First-principles data

formula & symmetry & system & method & remark & result \\
\hline
HfBr4 adsorbed on amorphous Si3N4 with 4.3 NH2 and 4.3 NH per nm² & - & coverage 0.86 per nm², intact & r2SCAN+rVV10 & one small patch, and a learned potential made the glass; the surface is metastable, as it has a lower form; at best metastable, as a reacted form is lower in r2SCAN+rVV10 & adsorbate charge state from Bader charge analysis (net charge, electron gain negative) -0.15 e; vacuum-level change caused by the adsorbate 1.79 eV \\
amorphous In-Ga oxide (In:Ga = 1:1) & - & O atom (bonded to 3 In and 1 Ga; 2.98 Å from the defect) at interstitial H (charge -1; as H on metal; nearest metals Ga at 1.7 Å, In at 2.0 Å, Ga at 3.3 Å, In at 3.3 Å and In at 3.4 Å) & HSE06 on r2SCAN geometries & such values missed their lab check; a learned potential made the glass; usually not the lowest form at this charge & ¹⁷O quadrupole coupling constant (C_Q) 3.81 MHz \\
electron-induced cleavage of a free V(OH)3 molecule into neutral V(OH)2, the OH⁺ fragment ion and 2 outgoing electrons & - & - & PBE0-D3(BJ)//ωB97X-D3(BJ) & not checked against measurements & thermodynamic threshold (T = 0 K) 16.78 eV \\
underdense amorphous InGaZnO4 of density 5.53 g/cm³ & - & Zn atom (bonded to 4 O; 3.84 Å from the defect) at an O vacancy (charge 0; the missing O was bonded to 2 Ga and 3 Zn; nearest metals Zn at 1.7 Å, Ga at 1.7 Å, Ga at 2.3 Å, Zn at 2.4 Å and Zn at 2.5 Å) & r²SCAN & not checked against measurements; a learned potential made the glass; with the core hole its sign may differ & initial-state Zn 1s core-level binding energy shift relative to the Zn average in the defect-free film -0.14 eV; initial-state Zn 1s core-level binding energy shift relative to the same atom in the defect-free structure 0.17 eV \\
monoclinic HfO2 & P21/c & hydrogen–lanthanum defect pair (H(i)–La(Hf)), total magnetic moment 1 μB for q = +1 and 0 μB for q = 0, metastable configuration at q = 0 & DD-r2SCAN & such barriers missed their lab check, and real ones can be far lower & classical e⁻ capture barrier (CCD curve crossing, q_initial = +1) 1.84 eV \\
bare Ru(0001) surface & - & reaction Hf(NMe2)4 → C8H23HfN4* + H* (by C-H scission; Hf(NMe2)4 = tetrakis(dimethylamido)hafnium) at a full inhibitor layer of butanoic acid (bound by nPrCOOH → C4H7O2* + ½ H2; 6.3 per nm²), less one molecule per cell,, 10 Pa gas pressure, 1.57 nm² cell & transition-state theory on r2SCAN+rVV10 & not checked against measurements; a product has no bond to the surface, and might desorb; assumes that the H is carried off; with estimated vibrations & log10 of the net rate per site in s⁻¹ at 150 °C, ignoring competing reactions -25.1; log10 of the net rate per site in s⁻¹ at 250 °C, ignoring competing reactions -21.6; log10 of the net rate per site in s⁻¹ at 350 °C, ignoring competing reactions -19.2 \\
beta-Ga2O3 & C2/m & C on O's site next to N on O's site, charge -1, at a 3-fold site of O, C1 but nearly Cs symmetry & RPBE at r2SCAN's lattice & - & d(C–N) at the defect 1.553 Å \\
isolated system of one neutral sodium atom and one neutral magnesium atom & - & lowest-lying electronic state obtained & scalar-relativistic r2SCAN & - & HOMO energy at 0.35 Å -6.70 eV; HOMO energy at 0.4 Å -6.13 eV; HOMO energy at 0.45 Å -5.64 eV; HOMO energy at 0.5 Å -5.25 eV; HOMO energy at 0.6 Å -4.94 eV; HOMO energy at 0.7 Å -3.82 eV \\
polar Pca2₁ ZrO2 containing Sb on 6.25% of cation sites together with compensating O-site vacancies on 1.56% of O sites & - & fully relaxed, single Zr30Sb2O63 SQS & r2SCAN+rVV10 & not checked against measurements & a 5.298 Å; lattice constant b 5.069 Å; unit-cell parameter c 5.099 Å \\
pyridine adsorbed on amorphous SiO2 with 4.1 OH per nm² & - & coverage 0.69 per nm², intact & RPA@PBEsol//r2SCAN+rVV10 & the same calculation in CCSD(T)-corrected RPA+rSE missed its lab check; one small patch, and a learned potential made the glass; the surface is metastable, as it has a lower form & adsorption energy (negative if bound) -0.97 eV \\
an isolated pair of neutral Fe and Y atoms & - & lowest electronic state found, spin-unrestricted & scalar-relativistic LDA & unlike r2SCAN's & net number of unpaired electrons at 0.35 Å 1 \\
an isolated pair of neutral In and Ta atoms & - & lowest electronic state found, relative to the separate atoms & scalar-relativistic r2SCAN & not checked against measurements & pair potential V(r) at r = 0.9 Å 426.4 eV; pair potential V(r) at r = 1 Å 267.3 eV \\